First-principles data

compound  symmetry  method  result
Ti₅SnN  C2/m, No. 12  r²SCAN  shear modulus 64 GPa; Young's modulus 167 GPa
Fm-3m KCl(100) on Pm-3m Na3OCl(100)  -  r2SCAN+rVV10  work of separation 0.724 J/m²; shortest distance across 2.55 Å; interface dipole -0.681 eV